A Si atom (bonded to 4 F) of intact adsorbed SiF4 on F-terminated m-HfO2(-111) (18.3 F nm⁻²) (coverage 0.76 per nm²) was studied in HSE06 ΔSCF on r2SCAN+rVV10 geometries (remark: not checked against measurements; the surface is metastable, as it has a lower form), where its Si 2p3/2 BE shift from Si with 4 bonded F neighbors in SiF4 vapor equals -0.25 eV.